DFT results

With hybrid DFT (HSE06), we obtain for substitutional Ge on the Ga site (GeGa) in CuAu-I Ga0.5Al0.5As (atomically ordered alloy) (remark: not converged with the cell's size; this method missed its lab check on levels) an emission width at 300 K (hole capture at charge 0) of 0.25 eV.

With hybrid DFT (HSE06), we obtain for substitutional Fe on the Ga site (FeGa) in wurtzite GaN (remark: this method missed its lab check on levels) an emission width at 300 K (hole capture at charge -1) of 0.50 eV.

With DD-RSH-CAM, we obtain for substitutional Ni on the Ga site (NiGa) in corundum-type Ga2O3 (remark: this method missed its lab check on levels) an emission width at 300 K (electron capture at charge 0) of 0.69 eV.

With hybrid DFT (HSE06), we obtain for Sr on Ga's site in ZnInGaO4 (R3m) (remark: not checked against measurements) an emission width at 300 K (electron capture at charge 0) of 0.58 eV.